Computed values

[the study of adsorption in HSE06 (starting from r2SCAN+rVV10's structures)] CsTbMnS3 in Cmcm, (010) surface: adsorption energy of CO by HSE06 = -0.11 eV
[the study of adsorption in HSE06 (starting from r2SCAN+rVV10's structures)] (010) Ac2MgHfTe6 surface in P2_1/c, slab: large: adsorption energy of CO by HSE06 = -0.66 eV